optB88-vdW//rev-vdW-DF2 predicts that the bond-breaking step CH3CH2I* → C2H5* + I* on oxygen-precovered ruthenium (0001), 9.8 O nm⁻² (periodic surface cell of 1.02 square nanometres) (remark: the same calculation in rev-vdW-DF2 missed its lab check on clean surfaces' barriers; a structure isn't fully relaxed) has an ETS − EIS, with the adsorbed reactant as initial state of 0.73 eV and a transition-state energy relative to that on the clean surface, both referenced to the gas phase of 0.71 eV.
r²SCAN+rVV10//rev-vdW-DF2 predicts that the reaction SiH2Cl2* → SiH2Cl* + Cl* on Co/Si-terminated CoSi(100) precovered with 1.9 (EtCp) per nm² (periodic surface cell of 1.56 square nanometres) (remark: the same calculation in rev-vdW-DF2 missed its lab check on clean surfaces' barriers; it may split as it lands; the barrier may be too high, as the path starts above the reactants' lowest state; the slab's lower magnetic state isn't used) has an ETS − EIS, with the adsorbed reactant as initial state of 0.73 eV.
rev-vdW-DF2 gives Ta(CH3)2(NH)(ads) → Ta(CH3)2(ads) + NH(ads) on ε-TaN(10-11) (N termination) (remark: this method missed its lab check; the saddle has no imaginary mode on a rigid slab) an ETS − EIS, with the adsorbed reactant as initial state of 0.96 eV.
rev-vdW-DF2 gives SiF(ads) → F(ads) + Si(ads) on Si-terminated HfSi(210) in the b < c < a axis setting (remark: this method missed its lab check) an ETS − EIS, with the adsorbed reactant as initial state of 0.17 eV.
RPBE//rev-vdW-DF2 predicts that the reaction NiCp(NO)* → Ni(cyclo[CCHCHCHCH])(NO)* + H* on Al-terminated Ni2Al3(10-11) (remark: it probably has a faster way to split; only an estimate, as no saddle converged; further bonds break past the saddle) has an ETS − EIS, with the adsorbed reactant as initial state of 0.77 eV and an apparent activation energy relative to the gas-phase reactant of -1.14 eV.
rev-vdW-DF2 predicts that the reaction MoCp2Cl2* → MoCpCl2* + (Cp)* on Mo(110) precovered with 9.1 NH per nm² (periodic surface cell of 1.75 square nanometres) (remark: this method missed its lab check on clean surfaces' barriers; the layer rearranges into a higher form than its reference, and a lower one may exist; an adsorbed state may be short-lived; the layer has a lower arrangement that the search missed; only an estimate, as no saddle converged) has an ETS − EIS, with the adsorbed reactant as initial state of 0.75 eV.
r²SCAN+rVV10//rev-vdW-DF2 predicts that the reaction CH3CCH* → CH3C* + CH* on Co/Si-terminated CoSi2(110) (remark: the same calculation in rev-vdW-DF2 missed its lab check) has an ETS − EIS, with the adsorbed reactant as initial state of 1.99 eV and an apparent activation energy relative to the gas-phase reactant of -0.88 eV.
RPBE//rev-vdW-DF2 gives the reaction Ni(acac)* → Ni* + acac* on Si-terminated NiSi2(111) (acac: acetylacetonate) an ETS − EIS, with the adsorbed reactant as initial state of 0.14 eV.
r²SCAN+rVV10//rev-vdW-DF2 predicts that the splitting of surface-bound NbI5 into adsorbed NbI4 and one iodine adatom on the silicon-terminated (10-12) face of NbSi2 precovered with 9.8 hydrogen atoms per square nanometer (periodic surface cell of 1.53 square nanometres) (remark: the same calculation in rev-vdW-DF2 missed its lab check on clean surfaces' barriers; the surface itself rearranges; the layer rearranges into a higher form than its reference, and a lower one may exist) has an ETS − EIS, with the adsorbed reactant as initial state of 0.20 eV and a transition-state energy relative to that on the clean surface, both referenced to the gas phase of 1.59 eV.
r²SCAN+rVV10//rev-vdW-DF2 gives the reaction cyclo[CH(CH3)CH2N(CH3)2SiO]* → SiOCH(CH2N(CH3)2)(CH3)* on Ni(111) (remark: the same calculation in rev-vdW-DF2 missed its lab check; the surface itself rearranges; further bonds break past the saddle) an ETS − EIS, with the adsorbed reactant as initial state of 2.61 eV.
optB88-vdW//rev-vdW-DF2 predicts that the dissociation of adsorbed N2H4 into 2 adsorbed NH2 on Ir(111) at an acac precoverage of 1.9 nm⁻² (1.61 nm² cell, acac: acetylacetonate) (remark: the same calculation in rev-vdW-DF2 missed its lab check on clean surfaces' barriers) has an ETS − EIS, with the adsorbed reactant as initial state of 0.18 eV and a reverse activation energy relative to the separately adsorbed products of 1.15 eV.
RPBE//rev-vdW-DF2 gives the reaction Rh(cod)(Cp)* → Rh(Cp)* + cod* on Rh(211) precovered with 1.1 (Cp) per nm² (1.78 nm² cell, cod: 1,5-cyclooctadiene) (remark: an adsorbate's ring lies on the surface, and has nearly left its metal; DFT didn't follow the whole path; the reactant is unbound in this method, so this means little) an ETS − EIS, with the adsorbed reactant as initial state of 0.14 eV.